Q: What does r2SCAN-D4/SMD//B3LYP-D4 give for Ga-N bond breaking by HF(aq) plus H3O⁺(aq) in GaN modeled as a GaCl2(H2O)-NHGa(OH)2(H2O) cluster (3 additional explicit water molecules, 1 M preassociated etchant, incoming ligand binds to the metal first) (remark: this method missed its lab check; includes the metal's uptake of water; the metal may hold too few waters; forms with a further bridge, which can be much lower, were left out)?
A: The Gibbs energy of the reactant complex relative to the separated reactants (25 °C) is -44.1 kJ/mol, the Gibbs energy of the first transition state relative to the separated reactants (Ga-F forms, 25 °C) is -28.7 kJ/mol, the Gibbs energy of the intermediate relative to the separated reactants (with the bond whole and a new group other than water on the metal, 25 °C) is -41.8 kJ/mol, the Gibbs energy of the second transition state relative to the separated reactants (Ga-N breaks, 25 °C) is 20.4 kJ/mol and the Gibbs energy of the product complex relative to the separated reactants (25 °C) is -71.2 kJ/mol.

Q: What does harmonic transition-state theory on r2SCAN+rVV10//rev-vdW-DF2 give for the reaction Sc(MeCp)* → Sc* + (MeCp)* on Sc/Si-terminated ScSi(010) (axes c < a < b) (remark: the same calculation in rev-vdW-DF2 missed its lab check on barriers; the saddle has no imaginary mode on a rigid slab; DFT didn't follow the whole path)?
A: The log10 of the forward rate constant in s⁻¹ (200 °C) is -1.4, the log10 of the forward rate constant in s⁻¹ (300 °C) is 0.9, the log10 of the forward rate constant in s⁻¹ (400 °C) is 2.5 and the log10 of the backward rate constant in s⁻¹ (300 °C, per site at unit coverages) is 9.0.

Q: What does ωB97M-V/SMD//B3LYP-D4 give for the breaking of the Ga-O bond in a cluster model of Ga2O3, Ga(OH)2(H2O)-OGa(OH)2(H2O), on reaction with H2SO4 in the aqueous phase (3 additional explicit water molecules, 1 M preassociated etchant, incoming ligand binds to the metal first) (remark: this method missed its lab check; includes the metal's uptake of water; the metal may hold too few waters; forms with a further bridge, which can be much lower, were left out)?
A: The electronic energy of the reactant complex relative to the separated reactants is -155.5 kJ/mol, the electronic energy of the first transition state relative to the separated reactants (Ga-O forms) is -141.1 kJ/mol, the electronic energy of the intermediate relative to the separated reactants (with the bond whole and a new group other than water on the metal) is -178.1 kJ/mol, the electronic energy of the second transition state relative to the separated reactants (Ga-O breaks and H transfer) is -117.5 kJ/mol and the electronic energy of the product complex relative to the separated reactants is -160.4 kJ/mol.

Q: What does r²SCAN give for an O atom (bonded to 3 In and 1 Zn; to 4 In and 1 Zn without the defect; 3.01 Å from the defect) at an O vacancy (charge 0; the missing O was bonded to 2 In and 2 Zn; nearest metals Zn at 1.5 Å, In at 1.9 Å, In at 2.0 Å, Zn at 2.9 Å and Zn at 3.5 Å) in amorphous 5:1:3 indium-gallium-zinc oxide (remark: such values missed their lab check; a learned potential made the glass; the structure isn't a minimum in HSE06)?
A: The quadrupole coupling C_Q of ¹⁷O is 2.92 MHz and the field-gradient asymmetry η is 0.38.